r²SCAN run on cubic Mn3Ni20P6 (Fm-3m, No. 225), (111)-oriented surface finished: work function = 4.92 eV
r²SCAN run on orthorhombic Mg5AgGa2 (Pbam, No. 55) finished: energy of formation = -0.13 eV/atom